Calculated properties

Task: estimate the HSE result for Pb on Zr's site in monoclinic ZrO2 (P21/c) (charge +1, spin 1/2, about C1 symmetry, nucleus: Zr with 7 O at 2.06 to 2.28 Å, 2.13 Å from the atom with the most spin) (remark: the isotropic part is numerically unsure by about 3 MHz; the isotropic part lacks core polarization).
Answer: isotropic component of the ⁹¹Zr hyperfine tensor 8.94 MHz